Calculated properties

crystal & space group & system & method & electron effective mass [m₀] \\
\hline
RbCuTiN2 & P-4m2 & +3% uniaxial strain along [100], other dimensions held & r2SCAN meta-GGA & 0.44 \\